According to HSE06 ΔSCF on r2SCAN geometries, an O atom (of a hydroxyl; neighbours Ga at 1.93 Å (which has 4 O), In at 2.16 Å (6 O); H at 0.979 Å; 0.98 Å from the defect) at interstitial H (charge -1; as a hydroxyl; nearest metals In at 2.5 Å, Ga at 2.6 Å, Ga at 2.6 Å, In at 3.0 Å and Ga at 3.2 Å) in amorphous InGaO_x (In/Ga = 1/5) (remark: a learned potential made the glass; metals trap two of the electrons, and in HSE06 such forms are almost never as stable as charge +1; without the cell's charged background, about 0.2 eV higher per unit of positive charge) has a core-level O 1s binding-energy shift (relative to its element's mean in the defect-free film) of 0.89 eV.
According to harmonic transition-state theory on optB88-vdW//rev-vdW-DF2, the reaction Ir(hfac)(CO)2* → Ir(CF3C(O)CC(CF3)O)(CO)2* + H* on Ir(211) precovered with 7.7 CO per nm² (1.82 nm² cell, hfac: hexafluoroacetylacetonate) (remark: the same calculation in rev-vdW-DF2 missed its lab check on clean surfaces' barriers; it may split as it lands; may be too fast, as any rise to the separated fragments isn't counted) has a log10 of the forward rate constant in s⁻¹ (200 °C) of -2.7, a log10 of the forward rate constant in s⁻¹ (300 °C) of 0.1 and a log10 of the forward rate constant in s⁻¹ (400 °C) of 2.1.
According to RPBE//r2SCAN+rVV10, the reaction O-H* + ZrCp(NMe2)3 → O-Zr(C5H5)(NMe2)2* + HNMe2 (first ligand exchange) on hydroxylated m-HfO2(-111) (2.3 terminal OH, 2.3 bridging OH and 2.3 H2O per nm²) (periodic surface cell, 1.31 nm²) (remark: r2SCAN+rVV10 missed its lab check on barriers; includes a rearrangement after desorption) has an overall barrier (largest rise from any state to a later one, desorption included) of 0.98 eV.
According to LDA on r2SCAN+rVV10 geometries, a shorted capacitor of wurtzite Al0.67Sc0.33N (0001) between Mo(110) electrodes (8 cation planes thick, ordered alloy with zigzag chains of the rarer cation, bcc Mo strained to fit the film, single domain, with 1/3 F added for each outermost cation at its top interface, polarized toward the top interface) (remark: not checked against measurements) has a shift of the top interface's electron barrier from the stoichiometric interface's of -0.07 eV.